When Tl4SeS3 (Fmm2) is calculated with LAK (remark: doubtful: it includes the strain energy of another functional's geometry), the TlSe–TlS mixing energy (I4/mcm endmembers as reference) is 3.597 meV/atom. We ran LAK on Tl2SeS (Ima2) (remark: doubtful: it includes the strain energy of another functional's geometry) and found that its TlSe–TlS mixing energy (I4/mcm endmembers as reference) is 4.868 meV/atom.